| Compound | Case | Functional | Remark | Segregation-induced change in GB specific resistance [fΩ m²] | RA [fΩ m²] | Mean electron reflection probability [%] | Ballistic Landauer conductance per unit area [×10¹⁵ S/m²] |
|---|---|---|---|---|---|---|---|
| N at the Σ3 (110) twist grain boundary in bcc Mo | interstitial, 4.75 solute atoms per nm² | LAK + Landauer transport | the same calculation in r2SCAN missed its lab check on pure metals' clean boundaries; may not be converged | 0.212 | 1.00 | 52.7 | 0.5256 |